Computed values

| crystal | space group | system | method | remark | result |
|---|---|---|---|---|---|
| AlB2-type NbB2 | P6/mmm | +4.5% shear strain between [11-20] and [0001] | DFT-LDA | - | reflectance at 589 nm 69.40 %; refractive index at 589 nm 2.115; extinction coefficient at 589 nm 4.236; refractive index at 193 nm 2.480; extinction coefficient at 193 nm 2.179 |
| Mg2CdGeO4 | Cm | - | r2SCAN meta-GGA | doubtful | hole mass (harmonic mean over directions) 1.830 m_e |
| NaCl-type gallium nitride | - | biaxial ε∥ = -0.75%, (110) plane | DFT (PBEsol) | - | energy relative to the unstrained cell 1.807 meV/atom; mean in-plane stress, positive in tension -4.143 GPa |
| MgZn5Se2Te4 | P3m1 | biaxial ε∥ = -2.4%, (0001) plane | r2SCAN meta-GGA | - | volume 26.5 Å³/atom |
| Pb3SeTe2 | Cmmm | at 6 GPa | PET-OMat-S (machine-learned potential) | - | volume 27.2 Å³/atom |
| BeHg3SeTe3 | Amm2 | - | r2SCAN meta-GGA | - | median energy of the optical transitions 3.093 eV |
| V2IrNi2Si4 | P3m1 | - | PET-OMat-S (machine-learned potential) | - | elastic constant C44 67.08 GPa; Poisson's ratio (Hill average) 0.375; longitudinal speed of sound in a polycrystal 5.740 km/s; transverse speed of sound in a polycrystal 2.570 km/s; elastic Debye temperature 354.7 K |
| AgCuHgGeSe4 | Ama2 | -2.4% uniaxial strain along [100] | HSE06 hybrid DFT | - | computed band gap 0.00 eV |
| Zr2Sn | P4/nmm | in the unit cell of Zr2Ge | DFT-LDA | - | density of states within about 0.2 eV of the Fermi level 0.619 states/eV per atom |
| W5Sb4 | I4/m | - | r2SCAN meta-GGA | - | density of states within about 0.2 eV of the Fermi level 0.602 states/eV per atom |
| Si2CO6 | C2 | biaxial ε∥ = +0.5%, (001) plane | PET-OMat-S (machine-learned potential) | - | volume 10.8 Å³/atom |
| Co3Pd2Pt3 | P3m1 | - | HSE03 | - | computed band gap 0.00 eV |